When an ordered monolayer of the phosphonic acid C6H6F9O3P (R-PO(OH)2 → RPO3H* + H*, R = 1H,1H,2H,2H-perfluorohexyl, H* on a surface anion) on bare anatase TiO2(101) (2.07 molecules per nm², 2 per cell) is calculated with rev-vdW-DF2, the tail gauche bond count is 0 per cell, the average number of molecule–surface bonds is 2 per molecule and the average length of the bonds between the molecule's oxygen and surface titanium is 2.01 Å. When Rh(CH2CHCH2)(CO)2* dissociation to Rh(CH2CHCH)(CO)2* + H* on the Si-terminated (011) surface of MnP-type RhSi, axes ordered b < a < c, with a precoverage of 12.6 Si per nm² (A = 1.58 nm²) is calculated with RPBE//rev-vdW-DF2 (remark: the surface itself rearranges; the search may have missed a lower arrangement of the layer), the transition-state energy relative to the gas-phase reactant is 0.78 eV. We ran HSE06//r2SCAN+rVV10 on the initially clean β-Si3N4(10-10) surface after adsorption of 3.0 HBr molecules per nm² (cell area 1.32 nm²) (remark: a rebuilt layer, which a real surface needn't reach) and found that its E_VBM − E_vac for the upper half of the slab is -6.42 eV and its conduction band edge of the slab's upper half on the absolute (vacuum) scale is -2.10 eV. We ran RPBE + harmonic transition-state theory on rescaled r2SCAN geometries and vibrations on diffusion of interstitial H in WSi2 (space group I4/mmm, no. 139) (slowest axis [001], without tunneling correction) (remark: not checked against measurements) and found that its log10 of the diffusion coefficient in m²/s at 100 °C is -15.0, its log10 of the diffusion coefficient in m²/s at 400 °C is -10.7, its log10 of the diffusion coefficient in m²/s at 800 °C is -8.7, its effective activation energy of diffusivity, −k_B d(ln D)/d(1/T), at 400 °C is 0.71 eV and its log₁₀[D₀/(m² s⁻¹)] at 400 °C is -5.3. We ran RPBE on B diffusion along the Σ13 (510)[001] symmetric tilt grain boundary in bcc Mo (remark: the same calculation in r2SCAN missed its lab check) and found that its B interstitial migration barrier along [001] is 2.60 eV and its B interstitial migration barrier along [1-50] is 3.50 eV. When SiH4(ads) on HfSi(210) (Si-term., b < c < a) is calculated with detailed balance with unit sticking on optB88-vdW//rev-vdW-DF2 (remark: the same calculation in rev-vdW-DF2 missed its lab check on binding energies), the log10 of the desorption rate constant in s⁻¹ at 200 °C is 4.6, the log10 of the desorption rate constant in s⁻¹ at 300 °C is 6.6 and the log10 of the desorption rate constant in s⁻¹ at 400 °C is 8.0. We ran HSE06 on r2SCAN geometries on (0001) cleavage through a layer of interstitial H in SiC (space group P6_3mc, no. 186) (4H polytype, areal density 6.1 H nm⁻² or 1 H per 2 primitive surface cells, neutral, fracture between atomic planes 1.89 Å apart, Si outermost on one fracture face and C on the other) (remark: not checked against measurements; may depend on the slab's thickness) and found that its change in relaxed work of separation per H atom (bulk-to-surface segregation energy, negative if embrittling) is -5.14 eV, its relative change in relaxed cleavage energy compared with the pristine crystal is -69.5 % and its relaxed W_sep (total for the two surfaces) is 2.20 J/m^2. When an In atom (bonded to 6 O at 2.08 to 2.25 Å) in indium gallium oxide (amorphous, 3 In per 1 Ga) (defect-free, melt-quenched sample 7) is calculated with r2SCAN with semicore states (remark: such values missed their lab check, which had only other elements; a learned potential made the glass), the ¹¹⁵In C_Q is 166 MHz. We ran CCSD(T)//ωB97X-D3(BJ) on the gas-phase dissociative ionization e⁻ + Sn(nBu)Cl2 → SnCl2 + nBu⁺ (rearranged) + 2 e⁻ (remark: not checked against measurements) and found that its thermodynamic threshold energy at 0 K is 8.03 eV. When a bilayer of GaSe-type GaInS2 (S-Ga-In-S from the bottom) on SnS2 midway between AbC AccA and AbC BaaB stacking (bottom-up stacking notation, uppercase anions, strained into a commensurate 1×1 cell) is calculated with r2SCAN+rVV10 (remark: not checked against measurements), the energy relative to AbC AccA stacking is 16.98 meV per unit cell, the distance from the top atomic plane of the lower layer to the bottom atomic plane of the upper layer is 3.227 Å and the potential step (top vacuum minus bottom vacuum) is -409.9 mV. When diffusion of interstitial He in Ti5Si3 (space group P6_3/mcm, no. 193) is calculated with PBEsol on rescaled r2SCAN geometries (remark: not checked against measurements), the diffusion barrier along [001] without ZPE correction is 0.44 eV and the activation energy for migration parallel to [001] including r2SCAN zero-point energy is 0.38 eV. We ran r2SCAN+rVV10//rev-vdW-DF2 on Al(CH3CH(CH2)CH3)2* + CuCl* → Al(CH3CH(CH2)CH3)2Cl* + Cu* on the Al/Cu-terminated (101) surface of θ-CuAl2 (remark: this method puts whole depositions too far uphill) and found that its surface reaction energy ΔE, each adsorbate in its own cell is -0.18 eV. When the reaction Co(iPr-dad)2* → Co(CH3CH(CH3)NCHCNCH(CH3)CH3)(iPr-dad)* + H* on Co/Si-terminated CoSi(100) precovered with 10.2 H per nm² (1.56 nm² cell, iPr-dad: 1,4-diisopropyl-1,4-diazabutadiene) is calculated with optB88-vdW//rev-vdW-DF2 (remark: the same calculation in rev-vdW-DF2 missed its lab check on clean surfaces' barriers), the activation barrier relative to the adsorbed reactant is 1.71 eV. When an O atom (bonded to 2 In, 1 Ga and 1 Zn; 3.19 Å from the defect) at an O vacancy holding one H (charge +1; as H on metal; the missing O was bonded to 1 In and 2 Ga; nearest metals Ga at 1.9 Å, Ga at 2.2 Å, In at 2.8 Å, In at 3.4 Å and In at 3.5 Å) in a-InGaZnO (In:Ga:Zn = 3:1:1) is calculated with LAK on r2SCAN geometries (remark: such values missed their lab check; a learned potential made the glass), the ¹⁷O quadrupole coupling constant (C_Q) is 3.13 MHz. When Re on Si's site in alpha-quartz SiO2 (space group P3221) (charge +2, spin 1/2, about C2 symmetry, nucleus: O with 1 Si at 1.73 Å and 1 Re at 1.77 Å, 1.77 Å from the atom with the most spin, mean of 2 alike) is calculated with r2SCAN on HSE06 geometries (remark: in a test radical the isotropic part was over 25% off the all-electron value), the Fermi contact hyperfine coupling a_iso of ¹⁷O is -12.5 MHz and the anisotropic ¹⁷O hyperfine coupling constant b (A∥ = a + 2b) is -18.2 MHz. When a single Na adatom on Al(111) is calculated with transition-state theory on RPBE with r2SCAN+rVV10's prefactor (remark: the same calculation in r2SCAN+rVV10 missed its lab check on barriers; only a scale, as the barrier is under 3 kT), the rate constant k_hop(25 °C) per path, easiest direction is 6.9e+11 s⁻¹, the rate constant k_hop(100 °C) per path, easiest direction is 7.6e+11 s⁻¹, the rate constant k_hop(250 °C) per path, easiest direction is 8.3e+11 s⁻¹ and the rate constant k_hop(400 °C) per path, easiest direction is 8.8e+11 s⁻¹.